Simulation summary

* VNi2Al3 in P4/mmm, neutral N(i), 24-atom cell, from the pure elements: PET-MAD-S 1.6 (machine-learned potential) formation energy -2.21 eV